DFT results

PBEsol predicts that Al2In2Ba (Imm2) has a DOS within ~0.2 eV of E_F of 0.269 states/eV per atom.
PBE predicts that the rock salt TiC (001) surface (Fm-3m) (6.4 Å thick) has a DOS within ~0.2 eV of E_F of 0.194 states/eV per atom.
PBEsol predicts that the WTiSi4 (010) surface (Amm2) (6.7 Å thick) has a DOS within ~0.2 eV of E_F of 0.593 states/eV per atom.
rev-vdW-DF2 gives a sheet of NbW3S8 (Cm) (2 layers) a DOS within ~0.2 eV of E_F of 0.331 states/eV per atom.
PBE+D3(BJ) gives an atomically thin sheet of Zr2SSe2Te (Pm) (thickness of 2 layers) (remark: doubtful) a DOS within ~0.2 eV of E_F of 0.127 states/eV per atom.
r²SCAN gives YP (Fm-3m) a DOS within ~0.2 eV of E_F of 0.082 states/eV per atom.
LDA predicts that the Al2GaScP4 (110) surface (P4/mmm) (7.7 Å thick) (remark: doubtful) has a DOS within ~0.2 eV of E_F of 0.310 states/eV per atom.
SCAN predicts that a slab model of the (100) surface of MoW2Si6 (t_film ≈ 12 Å, surface ∥ parent {112}_tet, As replacing the outermost Si) has a DOS within ~0.2 eV of E_F of 0.376 states/eV per atom.
PBEsol predicts that the AlB2-type Al2Th (11-20) surface (11.0 Å thick) has a DOS within ~0.2 eV of E_F of 0.633 states/eV per atom.
WC gives the TiTa2C3 (001) surface (Immm) (9.4 Å thick) a DOS within ~0.2 eV of E_F of 0.364 states/eV per atom.
PBEsol gives the Rh3W (0001) surface (P63/mmc) (4.3 Å thick) a DOS within ~0.2 eV of E_F of 1.331 states/eV per atom.
LDA predicts that the NiPtGeSi (100) surface (Pmn21) (5.3 Å thick) has a DOS within ~0.2 eV of E_F of 0.552 states/eV per atom.
r²SCAN predicts that the AgAu2 (0001) surface (P-3m1) (14.1 Å thick) has a DOS within ~0.2 eV of E_F of 0.260 states/eV per atom.
PBE predicts that the MoWC2S2 (010) surface (Cm) (5.6 Å thick) has a DOS within ~0.2 eV of E_F of 0.473 states/eV per atom.
r2SCAN+rVV10 predicts that the TiSi (100) surface (Cmmm) (5.4 Å thick) has a DOS within ~0.2 eV of E_F of 0.781 states/eV per atom.
r²SCAN gives the AlB2-type TiB2 (11-20) surface (7.5 Å thick) a DOS within ~0.2 eV of E_F of 0.407 states/eV per atom.